First-principles data

Formula, System, Functional, Remark, Electron affinity [eV]
ordered In0.5Ga0.5S, "2D sheet, two monolayers stacked with a 180° twist, sulfur above gallium", r²SCAN+D3(BJ), doubtful, 4.2